Compound & System & Method & Remark & Result \\
\hline
surface reaction CH$_3$C(C)O(ads) + O(ads) → CH$_2$C(C)O(ads) + OH(ads) on Mo(321) & - & rev-vdW-DF2 & - & C-H distance in the transition state (breaking bond) 1.52 Å; H-O distance in the transition state (forming bond) 1.17 Å; magnitude of the transition state's imaginary frequency (rigid slab) 1218 cm-1; net Bader charge on the adsorbate in the transition state -2.22 e; zero-point correction to the forward barrier -0.13 eV \\
(101) surface of α-cristobalite SiO$_2$ with a single-silanol density of 4.9 nm⁻² & surface O atom (bonded to Si, and to Zr of the adsorbate; 0.3 Å below the adsorbate-free surface's top heavy atom) beside the adsorbed product of the step O-Zr(NMe2)3* → O-ZrH(NMe2)2* + MeN=CH2 (earlier: Zr(NMe2)4 binds at O-H and loses NMe2 as HNMe2), coverage 0.61 per nm² & r²SCAN on r²SCAN+rVV10 geometries & the product may have lower forms & Bader charge of O (ground state) -1.49 e; Bader charge of O (with the core hole, counting its charge) -0.85 e \\
gas-phase reaction HfBr(NMe2)3 → Hf(NMe2)3 + Br & - & ωB97M(2)//PBE0-D3(BJ) & not checked against measurements & bond dissociation enthalpy at 298 K 487.3 kJ/mol \\
amorphous InGaZnO$_4$ with a low mass density of 4.75 g cm⁻³ & O atom (bonded to 2 In and 2 Zn; 3.61 Å from the defect) at an O vacancy holding two H (charge +2; as one H on metal and a hydroxyl; the missing O was bonded to 2 In, 1 Ga and 1 Zn; nearest metals Zn at 2.0 Å, Ga at 2.1 Å, In at 2.6 Å, In at 2.7 Å and Ga at 3.3 Å) & HSE06 on r²SCAN geometries & such values missed their lab check; a learned potential made the glass & quadrupole coupling C_Q of ¹⁷O 2.03 MHz \\
monoclinic HfO$_2$ & vacant oxygen site adjacent to silicon on the hafnium site, charge -1, spin 1/2, on the O site with 3 Hf at a mean 2.08 Å, about C1 symmetry, nucleus: O with 3 Hf at 2.04 to 2.14 Å, 2.88 Å from the atom with the most spin & r²SCAN on HSE06 geometries & - & quadrupole coupling eQVzz/h of ¹⁷O -0.93 MHz; net spin on the atom (in its Voronoi cell) 0.023 electrons \\
Si(100)-(2×1), with one H on each dimer atom & etch step (*Si)2(*SiH)CH + HCl(g) → (*Si)(*SiH)CH2 + *SiCl (HCl breaking the C-Si back bond; C in place of the reacting Si atom), 1.18 nm² cell & r²SCAN+rVV10 & - & zero-point correction to the activation barrier (from the adsorbed state) -0.06 eV; zero-point correction to the transition-state energy (relative to the separated reactants) -0.02 eV; zero-point correction to the adsorption energy before reaction 0.04 eV; zero-point correction to the reaction energy (from the separated reactants to the product) 0.14 eV \\
bare α-Al2O3(0001) & C atom (in C8H24N4Ta; bonded to 3 H and N; one of 8 alike) of reacted Ta(NMe2)5 (split into C8H24N4Ta (on Al and O) and C2H6N (on Al)), coverage 0.73 per nm² & r²SCAN+rVV10 & other products may be lower & shortest bond length C-H 1.09 Å; longest bond length C-H 1.10 Å; bond length C-N 1.46 Å; height above the adsorbate-free surface's top heavy atom 3.0 Å \\
clean tungsten (110) versus OH-terminated amorphous SiO$_2$ (4.1 OH/nm²) & initial uptake of HfCl4 after the inhibitor 2,2,6,6-tetramethyl-3,5-heptanedione (enol) (100 Pa; a full layer wherever it stays), precursor at 10 Pa & transition-state theory on optB88-vdW//r²SCAN+rVV10 (no better than guessing on published processes) & r2SCAN+rVV10 missed its lab check on sticking probabilities; first steps on ideal surfaces, not a film's selectivity; one patch of a glass that a learned potential made; the limits are for a further step that takes 1 s or no time; the slab has a lower form; this approach missed its lab check on selectivity; uptake on SiO2 is rough; uptake on W(110) is rough & lower limit of log10 of the uptake rate on W(110) over that on SiO2 (250 °C) -7.1; lower limit of log10 of the uptake rate on W(110) over that on SiO2 (350 °C) -8.0; upper limit of log10 of the uptake rate on W(110) over that on SiO2 (250 °C) -6.0; upper limit of log10 of the uptake rate on W(110) over that on SiO2 (350 °C) -5.0 \\
Al(CH$_3$)$_3$ on Al/Sc-terminated Al$_3$Sc(111) with 10.3 preadsorbed Sc atoms per nm² & 1.16 nm² cell & r²SCAN+rVV10//rev-vdW-DF2 & the same calculation in rev-vdW-DF2 missed its lab check on clean surfaces; the surface itself rearranges; may include the slab's own magnetism; the program warned about an electronic state & adsorption energy (negative if bound) -2.85 eV; change in adsorption energy from the clean surface (positive if weaker) -1.69 eV \\
4H-SiC & hafnium on the silicon site, in its lowest form at each charge & HSE06 & not checked against measurements & relaxation volume (charge 0) 10.1 Å³; slope of the formation energy with tensile biaxial strain in the (001) plane (charge 0) -312 meV/%; slope of the formation energy with tensile strain under uniaxial stress along [100] (charge 0) -123 meV/% \\
H-elimination step SiHN(C(CH$_3$)(NCH$_3$))(CH$_3$)(ad) → SiN(C(CH$_3$)(NCH$_3$))(CH$_3$)(ad) + H(ad) on the Ni/Si termination of NiSi(111) & - & RPBE//rev-vdW-DF2 & not checked against measurements; the surface itself rearranges & reaction energy (each species adsorbed separately) -1.15 eV \\
O(2×2)/Ru(0001) surface with hcp-site O at 1/4 ML coverage & surface Ru atom (bonded to 9 Ru, and to Br of the adsorbate; 1.2 Å below the adsorbate-free surface's top heavy atom; one of 4 alike) beside reacted SiBr4 (split into Br2Si (on O and Ru) and 2 × Br (on Ru)), coverage 0.99 per nm² & RPBE ΔSCF on r²SCAN+rVV10 geometries & its lab check passed, but had no case like this; other products may be lower & core-level Ru 3d5/2 binding energy (from the Fermi level, calibrated to one measured line) 279.64 eV; core-level Ru 3d5/2 binding-energy shift (relative to the substrate's own line) -0.35 eV \\
non-crystalline Si$_3$N$_4$ with 4.3 surface NH$_2$ and 4.3 surface NH per square nanometer & reaction N-H* + HfCl4 → N-HfCl3* + HCl at a full inhibitor layer of butanoic acid (bound by nPrCOOH + NH2* → C4H7O2* + NH3; 4.3 per nm²), less one molecule per cell,, 1.16 nm² cell, gas at 10 Pa & transition-state theory on optB88-vdW//r²SCAN+rVV10 & not checked against measurements; its edge-sharing tetrahedra may be unusually reactive; one patch of a glass that a learned potential made; the slab has a lower form; with estimated vibrations & Arrhenius activation energy of the reaction from the adsorbed state (250 °C) 1.65 eV; log10 of the rate constant of the reaction from the adsorbed state in s⁻¹ (250 °C) -2.7; log10 of the reverse rate constant in s⁻¹ (250 °C) 7.7; log10 of the reaction probability per collision (250 °C) -6.2 \\
bare W(110) & Al atom (in C2H5Al; bonded to C, and to 4 W of the surface) of reacted AlEt3 (split into C2H5Al (on W) and 2 × C2H5 (on W)), coverage 0.88 per nm² & RPBE ΔSCF on r²SCAN+rVV10 geometries & not checked against measurements; other products may be lower & core-level Al 2p3/2 binding-energy shift (relative to Al bonded to 3 C in gaseous AlEt3, after adding the adsorbate-free surface's work function) -2.27 eV \\